Computed values

HSE06 hybrid DFT gives a (001)-oriented PbTe2 surface (Pnnm, orthorhombic) (4.7 Å film) a computed smallest direct gap of 1.616 eV.